monolayer H-MoTe2 on a polar monolayer of CuBiP2S6, √3×√3 on 1×1 cells, rotated by 30°, the polar layer strained to fit, as the polar layer's dipole switches from away from H-MoTe2 to toward it | HSE06-D3(BJ) on r2SCAN+rVV10 geometries (remark: not checked against measurements) | change in the vacuum electrostatic potential offset V_top − V_bottom: 0.632 V